## tetragonal neodymium manganese iridium arsenide (Nd2MnIr4As3) [P-4m2, tetragonal]
SevenNet-l3i5 (machine-learned potential) results
remark: doubtful: it relaxed to a cell whose proportions differ from the given one's by over 8%
Voigt–Reuss–Hill shear modulus: 38.44 GPa
VRH Young's modulus: 105.3 GPa
elastic modulus C11: 170.9 GPa
elastic modulus C12: 106.0 GPa
elastic modulus C13: 115.4 GPa
elastic modulus C33: 204.6 GPa

## tetragonal intermetallic WCoNi6 [P4/mmm, tetragonal]
r2SCAN results
total magnetic moment per atom: 0.35 μB/atom

## tetragonal hafnium manganese arsenide (HfMn2As2) [I4/mmm, tetragonal], with the lattice vectors of HfMn2P2
HSE06 results
bulk modulus: 339 GPa

## rhombohedral intermetallic FeCu2Al4 [R3m, rhombohedral], R3m ordering, 75% unlike pairs
PET-OMat-S (machine-learned potential) results
volume per atom: 14.0 Å3/atom

## monoclinic intermetallic CoCu5 [C2/m, monoclinic]
OFR2 results
theoretical band gap: 0.00 eV

## W3TiC2Ge2 [P3m1]
PET-MAD-S 1.6 (machine-learned potential) results
Voigt–Reuss–Hill shear modulus: 87.92 GPa
VRH Young's modulus: 227.9 GPa
elastic modulus C11: 277.8 GPa
elastic modulus C12: 118.9 GPa
elastic modulus C13: 153.0 GPa
elastic modulus C33: 276.0 GPa

## tetragonal intermetallic FeCoPd6 [P4/mmm, tetragonal], -0.75% (001) biaxial strain
MS-B86bl results
theoretical band gap: 0.00 eV

## In3Ga2NAs4 [Cm]
PBEsol results
volume per atom: 22.9 Å3/atom

## PtNb2S6 [C2/m]
rev-vdW-DF2 results
volume per atom: 19.2 Å3/atom

## monoclinic Br2COS [P21/c, monoclinic]
vdW-DF2 results
remark: doubtful
electron band mass: 2.85 m₀

## orthorhombic O2Se [Pmc21, orthorhombic], under 4 GPa pressure
rev-vdW-DF2 results
theoretical lowest direct band-gap energy E_dir: 3.647 eV

## orthorhombic tungsten aluminum oxide (WAlO4) [Cmmm, orthorhombic], ε_[010] = -0.75%, uniaxial
r2SCAN results
a: 6.334 Å
b-axis length: 6.586 Å
c-axis lattice parameter: 2.836 Å
ρ: 7.715 g/cm^3
average nearest-neighbor distance ⟨d_NN⟩: 1.889 Å
minimum first-shell distance around Al: 1.878 Å
observed: unstrained WAlO4 (C2/m): density 7.69 g/cm³ (single crystal)

## alpha-As, +1.2% (0001) biaxial strain
PBEsol+D3(BJ) results
theoretical band gap: 0.00 eV
observed: unstrained As (grey amorphous): band gap 1.2 eV (300 K)

## Y4TiN5 [I4/m]
HSE06 results
electronic density of states near the Fermi level (within about 0.2 eV): 0.151 states/eV per atom

## tetragonal intermetallic Ti3MnFe2 [P4/mmm, tetragonal]
optB88-vdW results
spin polarization near the Fermi level: -22.67 %

## CoAuAgIn [I-4m2], at 6 GPa
LDA results
electronic density of states near the Fermi level (within about 0.4 eV): 0.793 states/eV per atom
largest on-site spin moment: 0.939 μ_B

## rhombohedral Rh [R-3m, rhombohedral]
r2SCAN results
a: 2.694 Å
c-axis lattice parameter: 19.77 Å
ρ: 12.38 g/cm^3
average nearest-neighbor distance ⟨d_NN⟩: 2.681 Å
observed: Rh (fcc, Fm-3m): density 12.45 g/cm³

## orthorhombic ruthenium aluminum silicide (Ru6Al5Si) [Cmmm, orthorhombic]
r2SCAN results
E_form: -0.75 eV per atom

## orthorhombic zirconium molybdenum silicide (ZrMoSi) [Pnma, orthorhombic], -2% (100) biaxial strain
GAM results
volume per atom: 15.8 Å3/atom

## orthorhombic intermetallic IrCo5Al2 [Amm2, orthorhombic]
MACE-MPA-0 (machine-learned potential) results
Voigt–Reuss–Hill shear modulus: 55.39 GPa
VRH Young's modulus: 150.3 GPa
Poisson's ratio (Hill): 0.356
polycrystalline longitudinal sound velocity: 5.164 km s⁻¹
transverse elastic wave velocity in the polycrystal: 2.439 km s⁻¹
Debye temperature derived from elastic moduli: 356.4 K

## CsMnCoCl6 [P312]
PBEsol results
E_form: -1.13 eV per atom

## triclinic GeIn2S5 [P1, triclinic]
HSE06 results
electron band mass: 0.31 m₀

## orthorhombic copper bismuth oxide (CuBiO2) [Pma2, orthorhombic], under 10 GPa pressure
SevenNet-l3i5+D3(BJ) (machine-learned potential) results
volume per atom: 12.9 Å3/atom

## triclinic N [P-1, triclinic]
HSE06+D3(BJ) results
electron band mass: 1.24 m₀